DFT results

Q: What does r2SCAN give for a Ga atom (neighbours O at 1.83, 1.86, 1.86 and 1.93 Å; nearest metal In at 2.99 Å) in amorphous InGaZnO4 of low density (4.75 g/cm³) (defect-free, quenched sample 3) (remark: not checked against measurements; a learned potential made the glass)?
A: The Ga 1s binding energy shift in the initial-state approximation, relative to the Ga mean in the pristine film is -0.01 eV.